Compound  Space group  Theory  Tuned short-range exact-exchange admixture [%]  Quadratic spread of the Wannier function used to tune the functional [Å²]
Na3LiGe2O6  C2/m  an optimally tuned hybrid (PBE-based)  27.9  2.36
K2HfCl6  P21/c  an optimally tuned hybrid (PBE-based)  46.2  1.40
RbYMg2Se4  R-3m  an optimally tuned hybrid (PBE-based)  45.3  2.38
Li2WO4·H2O  P21  an optimally tuned hybrid (PBE-based)  28.4  1.04
orthorhombic BaBr2  Pnma  an optimally tuned hybrid (PBE-based)  46.7  1.96
defect chalcopyrite ZnGa<sub>2</sub>Se<sub>4</sub>  -  an optimally tuned hybrid (PBE-based)  31.7  2.44
PaOCl<sub>3</sub>  C2/m, no. 12  an optimally tuned hybrid (PBE-based)  43.1  1.41
CuAlCl<sub>4</sub>  P-42c, no. 112  an optimally tuned hybrid (PBE-based)  33.7  1.56
Ba2GaSbO6  Fm-3m  an optimally tuned hybrid (PBE-based)  24.8  0.96
In<sub>3</sub>GaP<sub>4</sub>  P-43m, no. 215  an optimally tuned hybrid (PBE-based)  21.8  3.62
InTeBr  P2<sub>1</sub>/c, no. 14  an optimally tuned hybrid (PBE-based)  28.6  6.20
PbS<sub>2</sub>O<sub>7</sub>  P-1, no. 2  an optimally tuned hybrid (PBE-based)  34.3  1.09
orthorhombic CsPbCl<sub>3</sub>  Pnma, no. 62  an optimally tuned hybrid (PBE-based)  43.7  1.75
Lu<sub>2</sub>ZnHfO<sub>6</sub>  Cmc2<sub>1</sub>, no. 36  an optimally tuned hybrid (PBE-based)  26.1  1.20
NaBiO<sub>2</sub>  C2/c, no. 15  an optimally tuned hybrid (PBE-based)  21.1  1.05
MgBeTe2  I-42d  an optimally tuned hybrid (PBE-based)  40.2  2.89
Ba<sub>2</sub>GaTaO<sub>6</sub>  Fm-3m, no. 225  an optimally tuned hybrid (PBE-based)  23.0  1.51
K4Ca2As2Te  I4/mmm  an optimally tuned hybrid (PBE-based)  32.4  3.46
K<sub>2</sub>PoO<sub>3</sub>  Cm, no. 8  an optimally tuned hybrid (PBE-based)  21.9  3.59
LiCuO2  C2/m  an optimally tuned hybrid (PBE-based)  19.4  0.86
Ca<sub>4</sub>SeS<sub>3</sub>  I-43m, no. 217  an optimally tuned hybrid (PBE-based)  35.7  2.11
Nb<sub>2</sub>Br<sub>7</sub>F<sub>3</sub>  C2, no. 5  an optimally tuned hybrid (PBE-based)  40.3  1.78
NaY(CO<sub>3</sub>)<sub>2</sub>  R-3c, no. 167  an optimally tuned hybrid (PBE-based)  36.3  1.55
CsAuTe  Pnma, no. 62  an optimally tuned hybrid (PBE-based)  34.7  3.48